Calculated properties

bare Cu(111) surface, reaction HfCp2Me2 → Hf(C5H5)2Me* + Me* (HfCp2Me2 = bis(cyclopentadienyl)dimethylhafnium), 0.88 nm² periodic slab, gas held at 10 Pa by transition-state theory on optB88-vdW//r2SCAN+rVV10 (remark: r2SCAN+rVV10 missed its lab check on sticking probabilities; a lower path may exist; the product can fall back, so it assumes a further step that takes 1 s; with estimated vibrations) -> log10 of the site-normalised net rate (s⁻¹) at 150 °C, parallel reactions not considered -7.7, log10 of the site-normalised net rate (s⁻¹) at 250 °C, parallel reactions not considered -9.0, log10 of the site-normalised net rate (s⁻¹) at 350 °C, parallel reactions not considered -9.8, log10 of the site-normalised net rate (s⁻¹) at 450 °C, parallel reactions not considered -10.4
ring opening of adsorbed cyclo[SiSiSi] to adsorbed SiSiSi on Mo(321) by harmonic transition-state theory on r2SCAN+rVV10//rev-vdW-DF2 (remark: the same calculation in rev-vdW-DF2 missed its lab check on barriers; an adsorbate's atoms are at most weakly bonded to each other; the saddle has no imaginary mode on a rigid slab) -> log10(k_1/s⁻¹), forward step, T = 200 °C 11.1, log10(k_1/s⁻¹), forward step, T = 300 °C 11.3, log10(k_1/s⁻¹), forward step, T = 400 °C 11.5, lg(k_rev/s⁻¹) at 300 °C -3.2